First-principles data

Compound  Method  Remark  Reaction energy (each species adsorbed separately) [eV]
the reaction Ru(cyclo[CCH2CH2CHCHCH2CH2CH])(CO)3* → Ru(CO)3* + cyclo[CCH2CH2CHCHCH2CH2CH]* on Ru(0001)  rev-vdW-DF2  this method puts whole depositions too far uphill; a ligand is bound by another atom than usual  -0.38
the reaction CH4* → CH3* + H* on Mo(321)  RPBE//rev-vdW-DF2  not checked against measurements  -0.77